formula & space group & functional & result & experimental value \\
\hline
LiFeF$_4$ & C2/c, No. 15 & r2SCAN+U & band-gap shift per unit pressure -13.9 meV/GPa; computed ∂E$_g$/∂(ln V) 0.51 eV; computed volume deformation potential of the minimum direct band gap 0.51 eV; d ln M/d ln V -0.01; bulk modulus −V(∂P/∂V) 36.9 GPa & - \\
Ba4Gd2Cd3S10 & Cmc21 & r2SCAN+rVV10 & band-gap shift per unit pressure -69.9 meV/GPa; computed ∂E$_g$/∂(ln V) 3.59 eV; computed volume deformation potential of the minimum direct band gap 2.30 eV; d ln M/d ln V 0.01; bulk modulus −V(∂P/∂V) 51.3 GPa & - \\
BaSr$_4$In & P4/mmm, No. 123 & DFT (r2SCAN) & Drude plasma frequency 2.19 eV; RMS Fermi velocity 4.70 ×10⁵ m/s; ρ·λ 58.0 ×10⁻¹⁶ Ω m²; minimum plasma frequency 0.42 eV; largest principal plasma frequency 2.66 eV; best-axis ρλ 40.1 ×10⁻¹⁶ Ω m² & - \\
ThRu$_2$Si$_2$ & I4/mmm, No. 139 & DFT (r2SCAN) & G 96.8 GPa; Young's modulus (Y) 245 GPa; Poisson's coefficient ν 0.27; density 9.44 g cm⁻³; bulk modulus −V(∂P/∂V) 173 GPa; universal anisotropy index A^U 0.25 & - \\
CaGeO$_3$ perovskite & Pnma, No. 62 & DFT (r2SCAN) & B/G 1.71; speed of sound (longitudinal) 8.29 km/s; sound velocity v$_T$ (shear mode) 4.75 km/s; mean sound speed 5.28 km/s; θ$_{Debye}$ 721 K; amorphous limit of the lattice thermal conductivity 2.1 W/(m·K) & longitudinal speed of sound 8.15 km/s (perovskite, isotropic aggregate value), transverse speed of sound 4.59 km/s (perovskite, isotropic aggregate) \\
C$_{11}$H$_9$AgCl$_4$N$_2$O$_2$ & P2$_1$, No. 4 & r2SCAN+rVV10 shifted to the HSE06 gap & direct-transition absorption onset at α = 1 × 10⁴ cm⁻¹ 3.53 eV; computed E$_{onset}$ − E$_g$ 0.00 eV; direct-transition absorption onset at α = 10 × 10⁴ cm⁻¹ 4.64 eV; direct absorption coefficient at 589 nm 0.00 per μm; ideal PCE at 0.5 μm absorber thickness (direct transitions only) 0.7 % & - \\
Mo$_2$RhPt & Pmm2, No. 25 & DFT (r2SCAN) & mean interband ε″ (800–2500 nm) 40 & - \\
ZrPt$_4$Zn$_3$ & Pmma, No. 51 & DFT (r2SCAN) & ρ × λ (worst axis) 24.8 ×10⁻¹⁶ Ω m² & - \\
RbMnBr3 & P63/mmc & r2SCAN+U+rVV10 & d ln M/d ln V 0.06; bulk modulus −V(∂P/∂V) 19.5 GPa & - \\
ErGa$_3$ & Pm$\bar{3}$m, No. 221 & DFT (r2SCAN) & first-neighbor distance r(Er–Ga) 2.97 Å & - \\
Sc$_4$PdPt$_5$ & C2/m, No. 12 & DFT (r2SCAN) & C$_{44}$ 62.7 GPa; C$_{55}$ 22.0 GPa; C$_{66}$ 55.4 GPa; C$_{15}$ -7.9 GPa; C$_{25}$ 0.6 GPa; C$_{35}$ -6.6 GPa & - \\
Ru$_3$AlGe$_2$ & P4/mmm, No. 123 & DFT (r2SCAN) & G 84.9 GPa; Young's modulus (Y) 227 GPa; Poisson's coefficient ν 0.34; density 9.79 g cm⁻³; bulk modulus −V(∂P/∂V) 232 GPa; universal anisotropy index A^U 1.4 & - \\
LaY$_2$Ni$_6$ & P6/mmm, No. 191 & DFT (r2SCAN) & La 5d PDOS per atom integrated over occupied states 2.4; band center ε_5d − E$_F$ of occupied La states -2.63 eV; La 4f PDOS per atom integrated over occupied states 0.2; band center ε_4f − E$_F$ of occupied La states -1.86 eV; Y 4d PDOS per atom integrated over occupied states 2.1; band center ε_4d − E$_F$ of occupied Y states -2.50 eV & - \\
CsKCa$_2$Sb$_2$ & P4mm, No. 99 & r2SCAN+rVV10 & VB1–VB2 splitting 0.08 eV & - \\
C$_{14}$H$_{18}$CuN$_4$O$_{14}$ & P$\bar{1}$, No. 2 & r2SCAN+rVV10 & C$_{11}$ 23.5 GPa; C$_{12}$ 13.1 GPa; C$_{13}$ 17.7 GPa; C$_{22}$ 15.0 GPa; C$_{23}$ 19.3 GPa; C$_{33}$ 62.6 GPa & - \\
Rb$_3$Ag$_2$HgCl$_9$ & P$\bar{3}$m1, No. 164 & r2SCAN+rVV10 & Cl 3p PDOS per atom integrated over occupied states 5.6; band center ε_3p − E$_F$ of occupied Cl states -2.42 eV & - \\